DFT results

Within HSE06 hybrid DFT, BiAlO3 [Pcca] is found to have a calculated Eg (direct) of 3.559 eV.